Compound; Symmetry; System; Theory; Remark; Result
ZrSiO4; I41/amd; N on O's site, net spin 0 μB at charge +1 and 1 μB at charge 0; HSE06 hybrid DFT; "one charge is never the lowest (negative U); the same atoms are lower as another defect; a lower electronic state was found; the carrier changes its orbital on the way; one vibration describes it poorly; from an extrapolated curve; such barriers missed their lab check, and real ones can be far lower"; classical electron-capture energy barrier from the crossing of the configuration-coordinate curves, initial charge +1 0.00 eV
CF2 adsorbed on graphite(0001); -; coverage 0.77 per nm², intact; r²SCAN+rVV10; -; "shortest nonbonded C···C distance between adsorbate and surface 2.96 Å; largest C-F bond length change upon adsorption 0.004 Å"